Computed values

According to ωB97M-V//ωB97X-D3(BJ), gaseous PdBr2 (name: palladium dibromide) has a Br(4p) character of the attached electron's orbital at the anion's equilibrium geometry of 54 %, a Pd(4d) character of the attached electron's orbital at the anion's equilibrium geometry of 46 % and a root-mean-square radius of the excess electron's orbital at the optimized anion geometry of 2.2 Å. At the ωB97M-V//ωB97X-D3(BJ) level, gaseous SiHClBr2 (name: dibromochlorosilane) shows a Br(4p) character of the attached electron's orbital at the anion's equilibrium geometry of 37 %, a Si(3p) character of the attached electron's orbital at the anion's equilibrium geometry of 28 %, a Si(3s) character of the attached electron's orbital at the anion's equilibrium geometry of 23 %, a Cl(3p) character of the attached electron's orbital at the anion's equilibrium geometry of 5 % and a root-mean-square radius of the excess electron's orbital at the optimized anion geometry of 2.3 Å. At the ωB97M-V//ωB97X-D3(BJ) level, gaseous SiFClBr2 (name: dibromochlorofluorosilane) shows a Br(4p) character of the attached electron's orbital at the anion's equilibrium geometry of 40 %, a Si(3s) character of the attached electron's orbital at the anion's equilibrium geometry of 30 %, a Si(3p) character of the attached electron's orbital at the anion's equilibrium geometry of 18 %, a Cl(3p) character of the attached electron's orbital at the anion's equilibrium geometry of 5 %, a weight of the relaxed anion's excess-electron orbital outside the span of the occupied free-atom shells of 5 % and a root-mean-square radius of the excess electron's orbital at the optimized anion geometry of 2.3 Å. At the ωB97M-V//ωB97X-D3(BJ) level, gaseous SnF2Br2 (name: dibromodifluorotin) shows a Br(4p) character of the attached electron's orbital at the anion's equilibrium geometry of 45 %, a Sn(5s) character of the attached electron's orbital at the anion's equilibrium geometry of 35 %, a Sn(5p) character of the attached electron's orbital at the anion's equilibrium geometry of 10 %, a F(2p) character of the attached electron's orbital at the anion's equilibrium geometry of 7 % and a root-mean-square radius of the excess electron's orbital at the optimized anion geometry of 2.4 Å.